DFT results

MoSe4W (space group P-6m2, No. 187), biaxially strained by +2.25% in the (0001) plane | PBE+D3(BJ) | cell length a 3.350 Å | lattice parameter c 12.63 Å | crystallographic density Dx 8.057 g/cm³ | mean distance to the closest neighbouring atom 2.545 Å | shortest center-to-vertex distance in the W coordination polyhedron 2.548 Å | distance from W to its farthest first-shell neighbor 2.548 Å